Compound	Space group	Case	Functional	Remark	Result
Nb4N3	I4/mmm	solute Hf atoms, chemical potentials bounded by the elemental phases or spontaneous vacancy formation, competing compounds not considered	PBEsol on r²SCAN geometries	the same calculation in r2SCAN missed its lab check	equilibrium activation energy for diffusion by the Nb vacancy mechanism, relative to its most stable site (Nb-rich limit) 6.02 eV; equilibrium Ea for Nb-vacancy-assisted diffusion from the ground-state site, N-rich 3.98 eV
niobium disilicide (NbSi2)	P6222	solute Hf atoms, chemical potentials bounded by the elemental phases or spontaneous vacancy formation, competing compounds not considered	DFT-r2SCAN	this method missed its lab check; this route is in doubt	equilibrium activation energy for diffusion by the Nb vacancy mechanism, relative to its most stable site (Nb-rich limit) 8.75 eV; equilibrium Ea for Nb-vacancy-assisted diffusion from the ground-state site, Si-rich 7.14 eV
Nb2N	P-31m	dissolved Ge, rich limits set by the pure elements or spontaneous vacancies, ignoring other compounds	optB86b-vdW on r²SCAN geometries	the same calculation in r2SCAN missed its lab check	equilibrium activation energy for diffusion by the Nb vacancy mechanism, relative to its most stable site (Nb-rich limit) 5.97 eV; equilibrium Ea for Nb-vacancy-assisted diffusion from the ground-state site, N-rich 3.95 eV
niobium nitride (NbN)	P-6m2	solute Pd atoms, chemical potentials bounded by the elemental phases or spontaneous vacancy formation, competing compounds not considered	PBEsol on r²SCAN geometries	the same calculation in r2SCAN missed its lab check	equilibrium activation energy for diffusion by the Nb vacancy mechanism, relative to its most stable site (Nb-rich limit) 5.85 eV; equilibrium Ea for Nb-vacancy-assisted diffusion from the ground-state site, N-rich 3.19 eV
niobium carbide (NbC)	Fm-3m	solute La atoms, chemical potentials bounded by the elemental phases or spontaneous vacancy formation, competing compounds not considered	optB86b-vdW on r²SCAN geometries	the same calculation in r2SCAN missed its lab check; may not be converged with the cell's size; this route is in doubt	equilibrium activation energy for diffusion by the Nb vacancy mechanism, relative to its most stable site (Nb-rich limit) 7.29 eV; equilibrium Ea for Nb-vacancy-assisted diffusion from the ground-state site, C-rich 7.17 eV